Computed values

LAK on r2SCAN geometries gives a Ga atom (bonded to 4 O; 3.40 Å from the defect) at interstitial H (charge -1; as H on metal; nearest metals Ga at 1.7 Å, Zn at 1.7 Å, Ga at 3.0 Å, In at 3.3 Å and Ga at 3.4 Å) in amorphous-phase InGaZnO<sub>4</sub> (remark: such values missed their lab check; a learned potential made the glass; the structure isn't a minimum in HSE06; usually not the lowest form at this charge; the sign means little, as η is near 1) a nuclear quadrupole coupling constant C_Q of ⁷¹Ga of 17.0 MHz.
LAK on r2SCAN geometries predicts that a Ga atom (bonded to 5 O; 3.24 Å from the defect) at interstitial H (charge -1; as H on metal; nearest metals Ga at 1.6 Å, Ga at 1.7 Å, Ga at 2.5 Å, Ga at 2.6 Å and Ga at 3.2 Å) in amorphous-phase Ga<sub>2</sub>O<sub>3</sub> (remark: such values missed their lab check; a learned potential made the glass; usually not the lowest form at this charge) has a nuclear quadrupole coupling constant C_Q of ⁷¹Ga of -9.7 MHz.